Computed values

Calculations on the recoil ejection of O from the surface of fluorinated C-type In2O3(111) with 3.4 bridging F per nm² (O atom held by 3 O-In bonds to the surface, 0.63 Å below the outermost atom, recoil direction 25° from the outward normal with random open azimuth, 1.78 nm² cell, 0 K) with RPBE on r2SCAN geometries (remark: not checked against measurements) yield a frozen-geometry removal energy E_rem of neutral O of 5.55 eV.